| Crystal | Symmetry | System | Theory | Lattice constant a [Å] | Lattice constant c [Å] | Mean distance from the doped site to its 6 nearest neighbours [Å] | Change in volume per atom [%] |
|---|---|---|---|---|---|---|---|
| Ru7B3 | P63mc | C substituting for B, 16.7% C | r2SCAN meta-GGA | 7.463 | 4.713 | 2.114 | -0.035 |